DFT results

* amorphous HfO2 with 6.7 OH per nm², HfCl4 adsorbed on a full inhibitor layer of butyl(dimethylamino)dimethylsilane (bound by SiMe2(nBu)(NMe2) + H* → SiC6H15* + C2H7N; 2.5 per nm²), 1.19 nm² cell: transition-state theory on HSE06-D3(BJ)//r2SCAN+rVV10 (remark: not checked against measurements; one patch of a glass that a learned potential made; with estimated vibrations) Arrhenius activation energy Ea,des for desorption of the intact molecule, T = 250 °C 0.52 eV, log10 of the rate coefficient for molecular desorption in s⁻¹ at 150 °C 10.2, log10 of the rate coefficient for molecular desorption in s⁻¹ at 250 °C 11.5, log10 of the rate coefficient for molecular desorption in s⁻¹ at 350 °C 12.2
* clean TiN(100), reaction [C4H3S]* + Mo(CO)6 → [C4H3S]Mo(CO)5* + CO at a full inhibitor layer of thiophene (bound by thiophene → C4H3S* + ½ H2; 3.9 per nm²), less one molecule per cell,, slab cell with a surface area of 1.78 nm²: optB88-vdW//r2SCAN+rVV10 (remark: not checked against measurements) E(separated products) − E(separated reactants) 0.39 eV
* clean W(110), tris(methylcyclopentadienyl)yttrium adsorbed on a full inhibitor layer of aniline (bound by aniline → C6H6N* + ½ H2; 2.7 per nm²), at a gas pressure of 10 Pa, in a 1.48 nm² simulation cell: transition-state theory on r2SCAN+rVV10 (remark: not checked against measurements; with estimated vibrations) log10 of the equilibrium fractional coverage by the intact molecule at 250 °C, ignoring reactions -4.7
* a-SiO2 slab with 4.1 surface OH per nm², reaction [C6H5O]* + Ru(tmm)(CO)3 → [C6H5O]Ru(tmm)(CO)2* + CO (Ru(tmm)(CO)3 = tricarbonyl(trimethylenemethane)ruthenium) at a full inhibitor layer of phenol (bound by phenol + OH* → C6H5O* + H2O; 4.1 per nm²), at a gas pressure of 10 Pa, in a 1.45 nm² simulation cell: transition-state theory on HSE06-D3(BJ)//r2SCAN+rVV10 (remark: not checked against measurements; from a constrained structure, not a true saddle; one patch of a glass that a learned potential made; the slab has a lower form; with estimated vibrations) Arrhenius parameter Ea for the rate constant from the adsorbed state at 250 °C 4.75 eV, base-10 logarithm of the unimolecular rate constant from the adsorbed state in s⁻¹ at 250 °C -33.9, log10 of the reaction probability per surface collision at 250 °C -47.3